Crystal; System; Method; Remark; O-H bond length (charge state +3) [Å]; Harmonic O-H stretch wavenumber (charge state +3) [cm-1]; Anharmonic O-H stretch wavenumber (charge state +3) [cm-1]; Harmonic O-D stretch wavenumber (charge state +3) [cm-1]; Anharmonic O-D stretch wavenumber (charge state +3) [cm-1]
missing nitrogen atom with 2 added hydrogen atoms near the GaN(0001)/Al2O3 interface; 1.5 Å into the GaN from interface 1, the Ga face, (0001), of GaN against Al2O3; r2SCAN; "one site in one model; the passivant doesn't stay bonded at the defect; the defect moves or rebonds away from this site; its depth differs with its charge; this method missed its lab check"; 0.969; 3700; 3527; 2694; 2601